Formula & Symmetry & System & Theory & Result \\
\hline
WMoTe4 & P-6m2 & - & rev-vdW-DF2 & calculated minimum vertical band gap 0.932 eV \\
La2NiO4 & Fmmm, No. 69 & +1.2% (110) biaxial strain & PET-OMat-S (machine-learned potential) & E_strained − E_unstrained 2.794 meV atom⁻¹; average in-plane stress (σ_xx + σ_yy)/2 (tensile > 0) 2.664 GPa \\